Calculated properties

transition-state theory on ωB97M-V//r2SCAN+rVV10 predicts that the reaction O-H* + Ru(tmm)(CO)3 → O-Ru(CO)3(tmm·H)* (Ru(tmm)(CO)3 = tricarbonyl(trimethylenemethane)ruthenium) at a full inhibitor layer of (dimethylamino)dimethyl(octyl)silane (bound by SiMe2(nOct)(NMe2) + H* → SiC10H23* + C2H7N; 2.8 per nm²), less one molecule per cell, on amorphous SiO2 with 4.1×10¹⁴ OH/cm² (supercell area 1.45 nm², p_gas = 10 Pa) (remark: not checked against measurements; one patch of a glass that a learned potential made; the reference layer relaxed to a lower form; the slab has a lower form; with estimated vibrations) has a kB T² d ln k/dT for the reaction from the adsorbed state at 250 °C of 1.62 eV, a log10[k(250 °C)/s⁻¹] for the adsorbed precursor state reacting of -3.6, a log10(k_rev/s⁻¹) at 250 °C of -0.2 and a log10(forward TOF / s⁻¹) at 250 °C, without the back reaction of -10.6.
transition-state theory on r2SCAN+rVV10 predicts that the reaction C5H7N2* + H2O → IMe + OH* at a full inhibitor layer of 1,3-dimethylimidazol-2-ylidene (bound by IMe → C5H7N2* + ½ H2; 3.4 per nm²) on clean Cu(111) surface (supercell area 1.48 nm², p_gas = 10 Pa) (remark: this method missed its lab check on layers' densities and losses) has a kB T² d ln k/dT for the reaction from the adsorbed state at 250 °C of 0.69 eV, a log10 of the pre-exponential factor for the reaction from the adsorbed state in s⁻¹ at 250 °C of 11.0, a log10[k(250 °C)/s⁻¹] for the adsorbed precursor state reacting of 4.3, a log10(k_rev/s⁻¹) at 250 °C of 5.3, a −kB d ln k_des/d(1/T) of the gaseous product at 250 °C of 1.06 eV and a log10 of the prefactor of desorption of the gaseous product in s⁻¹ at 250 °C of 18.6.
transition-state theory on r2SCAN+rVV10 gives the reaction O-H* + Mo(NtBu)2(NMe2)2 → O-Mo(NtBu)2(NMe2)* + HNMe2 (Mo(NtBu)2(NMe2)2 = bis(tert-butylimido)bis(dimethylamido)molybdenum) on amorphous HfO2 with 6.7 OH per nm² (2.39 nm² cell, gas at 10 Pa) (remark: this method missed its lab check on sticking probabilities; one patch of a glass that a learned potential made) a kB T² d ln k/dT for the reaction from the adsorbed state at 250 °C of 0.20 eV, a log10 of the pre-exponential factor for the reaction from the adsorbed state in s⁻¹ at 250 °C of 13.3, a log10[k(250 °C)/s⁻¹] for the adsorbed precursor state reacting of 11.4, a log10(k_rev/s⁻¹) at 250 °C of 6.1 and a log10 of the reaction probability at 250 °C of 0.0.
transition-state theory on r2SCAN+rVV10 gives the reaction Cu(dmap)2 → Cu(dmap)* + dmap* (Cu(dmap)2 = bis(1-dimethylamino-2-propoxo)copper) at a full inhibitor layer of aniline (bound by aniline → C6H6N* + ½ H2; 4.5 per nm²) on bare TiN(100) (1.78 nm² cell, gas at 10 Pa) (remark: not checked against measurements; a surface atom is drawn up, over an unknown barrier; from a constrained structure, not a true saddle; its electronic state is in doubt; with estimated vibrations) a kB T² d ln k/dT for the reaction from the adsorbed state at 250 °C of 4.62 eV and a log10[k(250 °C)/s⁻¹] for the adsorbed precursor state reacting of -32.1.
transition-state theory on optB88-vdW//r2SCAN+rVV10 gives the reaction [C6H6N]* + HfCp2Me2 → Me* + [C6H6N]Hf(C5H5)2Me* (HfCp2Me2 = bis(cyclopentadienyl)dimethylhafnium) at a full inhibitor layer of aniline (bound by aniline → C6H6N* + ½ H2; 2.7 per nm²) on clean W(110) surface (supercell area 1.48 nm², p_gas = 10 Pa) (remark: not checked against measurements; from a constrained structure, not a true saddle; its electronic state is in doubt; with estimated vibrations) a kB T² d ln k/dT for the reaction from the adsorbed state at 250 °C of 0.07 eV, a log10[k(250 °C)/s⁻¹] for the adsorbed precursor state reacting of 9.3 and a log10(forward TOF / s⁻¹) at 250 °C, without the back reaction of 3.6.
transition-state theory on optB88-vdW//r2SCAN+rVV10 predicts that the reaction [C2H3O2]* + HfCp2Me2 → Me* + [C2H3O2]Hf(C5H5)2Me* (HfCp2Me2 = bis(cyclopentadienyl)dimethylhafnium) at a full inhibitor layer of acetic acid (bound by AcOH → C2H3O2* + ½ H2; 7.6 per nm²), less one molecule per cell, on clean Ru(0001) surface (supercell area 1.57 nm², p_gas = 10 Pa) (remark: not checked against measurements; an unconfirmed saddle; with estimated vibrations) has a kB T² d ln k/dT for the reaction from the adsorbed state at 250 °C of 1.84 eV, a log10[k(250 °C)/s⁻¹] for the adsorbed precursor state reacting of -7.2 and a log10 of the reaction probability at 250 °C of -19.9.